formula, symmetry, case, theory, remark, result, measured
inverse Heusler Mn2NiGa, F-43m, -, PET-OMat-S (machine-learned potential), -, minimum optical phonon frequency ω_min at the Γ point (imaginary modes negative) 197.8 1/cm, -
ordered Ba0.5Sr0.5Ag2, Immm, constrained to the BaSrCu4 lattice, DFT (PBEsol), -, minimum optical phonon frequency ω_min at the Γ point (imaginary modes negative) -45.99 1/cm, -
Au6LiAg, Cmmm, "+1.5% uniaxial strain along [010], other dimensions held", DFT (PBEsol), -, minimum optical phonon frequency ω_min at the Γ point (imaginary modes negative) 52.67 1/cm, -
intermetallic Zr5Ta, P-62m, -, HSE06 hybrid DFT, -, minimum optical phonon frequency ω_min at the Γ point (imaginary modes negative) 88.56 1/cm, -
Cd3Cu, P4/mmm, -, PET-OMAD-S (machine-learned potential), -, minimum optical phonon frequency ω_min at the Γ point (imaginary modes negative) 57.73 1/cm, -
Sr2MnO2Cl2, I4/mmm, -, r2SCAN+rVV10, -, minimum optical phonon frequency ω_min at the Γ point (imaginary modes negative) 91.27 1/cm, -
intermetallic ScZrZn2, Amm2, -, PET-OMAD-S (machine-learned potential), -, minimum optical phonon frequency ω_min at the Γ point (imaginary modes negative) 106.3 1/cm, -
HgPAs, R3m, -, PET-OMat-S (machine-learned potential), doubtful: it relaxed to a cell whose proportions differ from the given one's by over 8%, minimum optical phonon frequency ω_min at the Γ point (imaginary modes negative) 14.59 1/cm, -
intermetallic VWRhPt, Pmmm, -, r2SCAN meta-GGA, -, minimum optical phonon frequency ω_min at the Γ point (imaginary modes negative) 107.8 1/cm, -
Cd4SnSe3Te2, R3m, constrained to the Pb4SnSe3Te2 lattice, r2SCAN meta-GGA, "doubtful: a control may not isolate what it is meant to, or may not be quite as described", minimum optical phonon frequency ω_min at the Γ point (imaginary modes negative) -30.21 1/cm, -
Al2NP, Pmn2_1, -1% (001) biaxial strain, DFT (PBEsol), -, minimum optical phonon frequency ω_min at the Γ point (imaginary modes negative) 79.76 1/cm; average lattice thermal conductivity at 300 K 29.17 W m-1 K-1; direction-averaged lattice contribution to the thermal conductivity at 300 K with every element isotopically pure 29.17 W m-1 K-1, -
intermetallic VTaMoRu, P4mm, -, DFT (PBEsol), -, minimum optical phonon frequency ω_min at the Γ point (imaginary modes negative) 126.6 1/cm; basal-plane resistivity due to electron-phonon scattering at 300 K 12.59 μΩ-cm; phonon resistivity ρph parallel to c at T = 300 K 13.59 μΩ-cm; electron-phonon coupling strength λ 0.269; electron MFP at 300 K 14.31 nm, -
Ga2B2AsP3, Pm, constrained to the Al2B2AsP3 lattice, DFT (PBEsol), -, minimum optical phonon frequency ω_min at the Γ point (imaginary modes negative) 75.13 1/cm, -
Nb2WAl, Fm-3m, -, DFT (PBEsol), -, minimum optical phonon frequency ω_min at the Γ point (imaginary modes negative) 125.3 1/cm, -
Ti3Pd5, P4/mmm, -, DFT (PBEsol), -, minimum optical phonon frequency ω_min at the Γ point (imaginary modes negative) 65.97 1/cm, -
chromous sulfide, P6_3/mmc, -, HSE06 hybrid DFT, not the ground state; doubtful, minimum optical phonon frequency ω_min at the Γ point (imaginary modes negative) -790.8 1/cm, -
intermetallic LaPtSn, P-6m2, -, HSEsol, -, minimum optical phonon frequency ω_min at the Γ point (imaginary modes negative) 83.46 1/cm, -
InScMo2O8, P-3m1, -, r2SCAN meta-GGA, -, minimum optical phonon frequency ω_min at the Γ point (imaginary modes negative) 26.23 1/cm; ⟨ε∞⟩ 3.624; long-wavelength refractive index n∞ averaged over polarisation directions 1.904, -
tantalum silver germanide (TaAgGe2), P4/nmm, -, PET-OMat-S (machine-learned potential), -, minimum optical phonon frequency ω_min at the Γ point (imaginary modes negative) 23.83 1/cm, -
intermetallic ScPd4InGa2, P4/mmm, -, DFT (PBEsol), -, minimum optical phonon frequency ω_min at the Γ point (imaginary modes negative) 55.34 1/cm, -
BaTeI, Immm, -, DFT (PBEsol), -, minimum optical phonon frequency ω_min at the Γ point (imaginary modes negative) 24.12 1/cm, -
9R perovskite barium metasilicate, -, -, r2SCAN+D4, -, minimum optical phonon frequency ω_min at the Γ point (imaginary modes negative) 112.8 1/cm; ⟨ε∞⟩ 3.668; long-wavelength refractive index n∞ averaged over polarisation directions 1.915; refractive index difference ne − no -0.020, BaSiO3 (P212121): refractive index 1.67
Hf2GeS4Se2, Cm, -1.5% [010] uniaxial strain, rVV10, -, minimum optical phonon frequency ω_min at the Γ point (imaginary modes negative) -46.94 1/cm, -
calcium copper oxide (CaCuO2), P4/mmm, +1% [100] uniaxial strain, r2SCAN meta-GGA, -, minimum optical phonon frequency ω_min at the Γ point (imaginary modes negative) 139.8 1/cm, -